{"compound": "monoclinic HfO2", "space_group": "P21/c, #14", "system": "complex formed by fluorine replacing oxygen and magnesium replacing hafnium (F_{O}–Mg_{Hf}), charge 0, spin 1/2, on the O site with 3 Hf at a mean 2.08 Å, about C1 symmetry, nucleus: O with 3 Hf at 2.04 to 2.18 Å, 2.64 Å from the atom with the most spin", "method": "DD-PBE0 on HSE06 geometries", "remark": "this charge is never the stable one; the sign means little, as η is near 1", "¹⁷O quadrupole coupling constant [MHz]": 1.47}
{"compound": "rock-salt MgO", "system": "complex formed by boron replacing magnesium and lithium replacing magnesium (B_{Mg}–Li_{Mg}), charge -1, spin 1/2, about Cs symmetry, nucleus: O with 6 Mg at 2.04 to 2.12 Å, 4.16 Å from the atom with the most spin, mean of 2 alike", "method": "r²SCAN on HSE06 geometries", "¹⁷O quadrupole coupling constant [MHz]": -0.23, "N↑ − N↓ in the atom's Voronoi cell [electrons]": 0.003}
{"compound": "θ-Al2O3", "space_group": "C2/m, #12", "system": "magnesium replacing aluminum (Mg_{Al}), charge +1, spin 1, on the Al site with 6 O at a mean 1.93 Å, about Cs symmetry, nucleus: O with 3 Al at 1.77 to 1.90 Å, 3.06 Å from the atom with the most spin", "method": "r²SCAN on HSE06 geometries", "¹⁷O quadrupole coupling constant [MHz]": 1.92, "N↑ − N↓ in the atom's Voronoi cell [electrons]": 0.048}
{"compound": "monoclinic ZrO2", "space_group": "P21/c", "system": "Nb on Zr's site next to interstitial H, charge +1, spin 1/2, about C1 symmetry, nucleus: O with 1 Nb at 2.15 Å and 3 Zr at 2.17 to 2.28 Å, 2.15 Å from the atom with the most spin", "method": "r²SCAN on HSE06 geometries", "¹⁷O quadrupole coupling constant [MHz]": 1.07, "N↑ − N↓ in the atom's Voronoi cell [electrons]": 0.021}